First-principles data

- KRb₂ScCl₆ (R3̄, No. 148): WC (remark: doubtful: it includes the strain energy of another functional's geometry) energy relative to the composition-weighted average of K₃ScCl₆ and Rb₃ScCl₆ in their R3̄ forms -7.260 meV/atom